First-principles data

Q: What does r2SCAN on HSE06 geometries give for the yttrium-carbon pair (Y_Hf–C_O) in monoclinic HfO₂ [P2₁/c, monoclinic] (charge +2, spin 1/2, on the O site with 3 Hf at a mean 2.08 Å, about C1 symmetry, nucleus: Hf with 6 O at 2.03 to 2.28 Å and 1 C at 2.52 Å, 2.52 Å from the atom with the most spin) (remark: the isotropic part lacks core polarization)?
A: The isotropic hyperfine coupling constant of ¹⁷⁷Hf is 57.0 MHz and the ¹⁷⁷Hf anisotropic hyperfine parameter b (A∥ = a + 2b) is 6.08 MHz.